formula  space group  theory  optical dielectric constant (real part, 633 nm)  imaginary part of the dielectric function at 633 nm
hafnium zirconium antimonide Hf3Zr2Sb2  C2/m  r2SCAN  4.0  20